Simulation summary

shorted metal-ferroelectric-metal structure of Pca2_1 Hf0.5Zr0.5O2(001) with Mo(110) as top and bottom electrodes, 4 cation planes thick, ordered alloy, bcc Mo strained to fit the film, abrupt single-domain model, polarization counted from cubic fluorite, at the interface that the polarization points away from; r2SCAN+rVV10 (remark: not checked against measurements); areal density of O(film)–Mo(electrode) contacts 18.9 per nm²; shortest O(film)–Mo(electrode) distance 2.06 Å; average O(film)–Mo(electrode) bond length 2.19 Å; areal density of Zr(film)–Mo(electrode) contacts 13.9 per nm²; shortest Zr(film)–Mo(electrode) distance 2.92 Å; average Zr(film)–Mo(electrode) bond length 3.41 Å